Computed values

hydroxylated wurtzite ZnO(0001), with 5.6 bridging OH per nm², surface Zn atom (bonded to 3 O, and to C of the adsorbate; 1.2 Å below the adsorbate-free surface's top heavy atom) beside intact adsorbed acetylacetone (enol), coverage 0.92 per nm²; r²SCAN ΔSCF on r²SCAN+rVV10 geometries (remark: the slab has an unscreened polarization field; the slab's own field lowers the top's lines by roughly 0.2 eV against the substrate's; at best metastable, as a reacted form is lower; a bond of the surface opens); Zn 2p3/2 core-level shift with respect to the substrate line: 0.28 eV; initial-state contribution to the Zn 2p3/2 core-level shift relative to the substrate peak: 0.50 eV
Ru(0001) slab with an ordered (2×2) overlayer of O adatoms in threefold hcp positions (¼ monolayer), Zn atom (bonded to 2 C, and to Ru of the surface) of intact adsorbed ZnEt2, coverage 0.57 per nm²; RPBE ΔSCF on r²SCAN+rVV10 geometries (remark: not checked against measurements; at best metastable, as a reacted form is lower); work-function-corrected Zn 2p3/2 core-level shift relative to Zn bonded to 2 C in gaseous ZnEt2 (adsorbate-free surface Φ added): -1.94 eV